Calculated properties

| Crystal | Symmetry | Method | Average Bader volume of Y [Å^3] | Average Bader volume of Sc [Å^3] | Average Bader volume of Zn [Å^3] |
|---|---|---|---|---|---|
| tetragonal Y-Sc-Zn compound Y2ScZn3 | P4/mmm | r2SCAN | 17.4 | 12.7 | 26.6 |